First-principles data

[HSE12] HfCo2Ga (Fm-3m): calculated band gap = 0.00 eV
[DFT-LDA] Al4Ga3InSb8 (R3m, rhombohedral) (remark: doubtful: it includes the strain energy of another functional's geometry): formation energy = -0.15 eV per atom
[DFT (PBEsol)] Li2MnSnSe4 (I-4): mean electron effective mass = 0.87 electron masses
[r2SCAN meta-GGA] AlGa6LaN8 (P-42m, tetragonal): density = 5.869 g/cm³, mean distance to the nearest neighbour = 1.969 Å, lattice constant a = 4.627 Å, lattice constant c = 9.203 Å, mean distance from the La site to its 4 nearest neighbours = 2.299 Å
[TM] Pt3Hf2Sc (P4/mmm, tetragonal): formation energy = -0.98 eV per atom
[DFT (PBEsol)] ZrCaCl6 (Fm-3m, cubic): bulk modulus = 30 GPa
[r2SCAN meta-GGA] Ba2Bi2O2Se3 (C2/m) (remark: doubtful): hole mass (harmonic mean over directions) = 0.638 m_e
[vdW-DF3-opt2] AuSn (I4/mmm) (remark: doubtful): mean Fermi velocity = 11.11 10⁵ m/s